DFT results

o-hafnium oxide (Pca2₁, orthorhombic), nitrogen-zirconium pair (N_O–Zr_Hf), charge 0, spin 1/2, on the O site with 3 Hf at a mean 2.10 Å, about C1 symmetry, nucleus: O with 4 Hf at 2.13 to 2.24 Å, 2.78 Å from the atom with the most spin | PBEsol on HSE06 geometries (remark: the electron may be partly the host's own) | a_iso(¹⁷O) -8.29 MHz | anisotropic ¹⁷O hyperfine coupling constant b (A∥ = a + 2b) -4.70 MHz | ¹⁷O quadrupole coupling constant -1.55 MHz | Voronoi spin population of the atom 0.029 electrons
sapphire (alumina), magnesium-copper pair (Mg_Al–Cuᵢ), charge -1, spin 1/2, about C3 symmetry, nucleus: O with 3 Al at 1.79 to 1.85 Å and 1 Mg at 2.20 Å, 1.79 Å from the atom with the most spin, mean of 3 alike | PBEsol on HSE06 geometries (remark: this charge is never the stable one) | a_iso(¹⁷O) -33.8 MHz | anisotropic ¹⁷O hyperfine coupling constant b (A∥ = a + 2b) -1.95 MHz | ¹⁷O quadrupole coupling constant 2.62 MHz | Voronoi spin population of the atom 0.015 electrons
monoclinic ZrO2 (P21/c), N on O's site next to N on O's site, charge -1, spin 1/2, on the O site with 4 Zr at a mean 2.21 Å and the O site with 4 Zr at a mean 2.21 Å, about Ci symmetry, nucleus: O with 3 Zr at 2.04 to 2.13 Å, 2.97 Å from the atom with the most spin, mean of 2 alike | r2SCAN on HSE06 geometries (remark: this charge is never the stable one; in a test radical the isotropic part was over 25% off the all-electron value) | a_iso(¹⁷O) -3.29 MHz | anisotropic ¹⁷O hyperfine coupling constant b (A∥ = a + 2b) -1.46 MHz
HfSiO4 (I41/amd), Al on Si's site next to Ti on Hf's site, charge 0, spin 1/2, about Cs symmetry, nucleus: O with 1 Si at 1.63 Å and 2 Hf at 2.11 to 2.29 Å, 2.85 Å from the atom with the most spin, mean of 2 alike | r2SCAN on HSE06 geometries (remark: in a test radical the isotropic part was over 25% off the all-electron value) | a_iso(¹⁷O) -3.93 MHz | anisotropic ¹⁷O hyperfine coupling constant b (A∥ = a + 2b) -4.66 MHz
ordered Hf₀.₅Zr₀.₅O₂ (Pc, monoclinic), chromium dopant on a hafnium site (Cr_Hf), polar orthorhombic phase, Hf and Zr in alternate (001) planes, charge +1, spin 1/2, about C1 symmetry, nucleus: O with 2 Zr at 2.12 to 2.39 Å, 1 Cr at 2.13 Å and 1 Hf at 2.26 Å, 2.13 Å from the atom with the most spin | DD-PBE0 on HSE06 geometries (remark: may be spin-contaminated) | a_iso(¹⁷O) 2.08 MHz | anisotropic ¹⁷O hyperfine coupling constant b (A∥ = a + 2b) 2.53 MHz | ¹⁷O quadrupole coupling constant -2.41 MHz | Voronoi spin population of the atom 0.000 electrons
beta-gallium oxide, sulfur dopant on an oxygen site (S_O), charge +3, spin 1/2, on the O site with 3 Ga at a mean 1.91 Å, about C1 symmetry, nucleus: O with 3 Ga at 1.86 to 1.98 Å, 2.7 Å from the atom with the most spin | r2SCAN on HSE06 geometries (remark: this charge is never the stable one; in a test radical the isotropic part was over 25% off the all-electron value) | a_iso(¹⁷O) -21.9 MHz | anisotropic ¹⁷O hyperfine coupling constant b (A∥ = a + 2b) -14.4 MHz
α-quartz silica, aluminum-hafnium pair (Al_Si–Hf_Si), charge 0, spin 1/2, about C1 symmetry, nucleus: O with 1 Si at 1.62 Å and 1 Al at 1.73 Å, 2.38 Å from the atom with the most spin | HSE06 (remark: HSE06, which gave the structure, may spread the hole too far) | a_iso(¹⁷O) -36.8 MHz | anisotropic ¹⁷O hyperfine coupling constant b (A∥ = a + 2b) -45.6 MHz | ¹⁷O quadrupole coupling constant 3.91 MHz | EFG asymmetry parameter η 0.71 | Voronoi spin population of the atom 0.271 electrons | net s-electron spin within the atom's projector augmented-wave sphere 0.007 electrons
c-indium oxide, carbon-titanium pair (C_O–Ti_In), charge +2, spin 1/2, on the In site with 6 O at a mean 2.19 Å, about C1 symmetry, nucleus: O with 1 C at 1.37 Å and 1 Ti at 2.00 Å, 1.37 Å from the atom with the most spin | HSE06 | a_iso(¹⁷O) -20.2 MHz | anisotropic ¹⁷O hyperfine coupling constant b (A∥ = a + 2b) -30.2 MHz | ¹⁷O quadrupole coupling constant -5.59 MHz | EFG asymmetry parameter η 0.33 | Voronoi spin population of the atom 0.178 electrons | net s-electron spin within the atom's projector augmented-wave sphere 0.003 electrons
tetragonal strontium titanate (I4/mcm, tetragonal), technetium dopant on a titanium site (Tc_Ti), charge +2, spin 1/2, about C1 symmetry, nucleus: O with 1 Tc at 1.88 Å, 1 Ti at 2.10 Å and 2 Sr at 2.75 to 2.76 Å, 1.88 Å from the atom with the most spin | DD-PBE0 on HSE06 geometries (remark: some of the distortion may be the host's own) | a_iso(¹⁷O) -4.40 MHz | anisotropic ¹⁷O hyperfine coupling constant b (A∥ = a + 2b) -15.8 MHz | Voronoi spin population of the atom 0.096 electrons